hydroxylated monoclinic ZrO<sub>2</sub> (-111) facet with 4.5 μ-OH groups per nm², surface Zr atom (bonded to 6 O, and to O of the adsorbate; 1.2 Å below the adsorbate-free surface's top heavy atom) beside reacted EtCOOH (split into C3H5O2 (on Zr) and H (on O)), coverage 0.75 per nm² by r2SCAN on r2SCAN+rVV10 geometries (remark: other products may be lower) → Bader charge of Zr (ground state) 2.69 e, Bader charge of Zr (with the core hole, counting its charge) 2.73 e